## V_O near the interface of m-ZrO$_2$ (001) over amorphous SiO$_2$, 0.5 Å on the ZrO$_2$ (monoclinic) side of interface 2, site bonded to 1 silicon and 2 zirconium atoms
HISS results
remark: one site in one model; a nearby site is lower; a lower state of another sort isn't counted; the same calculation in HSE06 missed its lab check
transition level above valence band of monoclinic ZrO2 (+2/0): 4.74 eV